Calculated properties

[r2SCAN on HSE06 geometries] hexagonal La2O3 (space group P-3m1), Al on La's site next to a vacancy of O, charge +1, spin 1/2, on the O site with 6 La at a mean 2.73 Å, about Cs symmetry, nucleus: La with 7 O at 2.32 to 2.73 Å, 7.43 Å from the atom with the most spin, mean of 2 alike (remark: the isotropic part lacks core polarization): ¹³⁹La isotropic hyperfine coupling constant = 11.1 MHz, ¹³⁹La dipolar hyperfine term A_dip (A∥ = A_iso + 2A_dip) = 0.19 MHz